Calculated properties

| compound | symmetry | method | E_f [eV atom⁻¹] | measured |
|---|---|---|---|---|
| KSn2IrS6 | P-31m | r2SCAN | -0.8 | - |
| BiRhO3 | Pnma | r2SCAN+rVV10 | -1.1 | - |
| BaYCuS3 | Cmcm | r2SCANh | -2.0 | - |
| Y3UN4 | I4/mmm | r2SCAN | -1.9 | - |
| KYMo2O8 | P422 | r2SCAN | -2.6 | - |
| V4Ni2N | Fd-3m | r2SCAN | -0.6 | - |
| Ta3Ni3BP2 | P-6 | r2SCAN | -0.7 | - |
| K2Mn2V9O17 | P1 | r2SCANh | -2.6 | - |
| PbHfF7 | Pm | PBE | -3.0 | - |
| Mg2ScCl7 | C2/m | r2SCAN+rVV10 | -2.3 | - |
| WBe4C3 | P63/mmc | r2SCAN | -0.2 | - |
| SbOSeCl7 | P1 | r2SCAN+D4 | -0.8 | - |
| PbCl2 | P63mc | r2SCAN+rVV10 | -1.4 | PbCl2 (Pnma): formation enthalpy = -85.68 kcal/mol, or -1.238 eV/atom (298 K) |
| YbHfO3 | R3c | r2SCAN | -3.6 | - |
| SrZnCl4 | I41/a | PBE | -1.9 | - |
| LiSrAgTe2 | P3m1 | r2SCAN+rVV10 | -1.2 | - |
| RbTcF8 | I4mm | r2SCAN | -2.2 | - |
| Li3Fe5O12 | R3 | r2SCAN | -1.6 | - |
| LuCd2NbO6 | R3 | HSE06 | -2.3 | - |
| NaLaFeNbO6 | P21 | r2SCAN+U | -2.8 | - |
| Rb2MoBr6 | Fm-3m | r2SCAN+U+rVV10 | -1.3 | - |
| Cs2Zn3Si2Se8 | C2 | r2SCAN+rVV10 | -0.9 | - |
| Au2CdBi | P-6m2 | r2SCAN | -0.1 | - |
| SmErCl6 | P-3 | r2SCAN | -2.6 | - |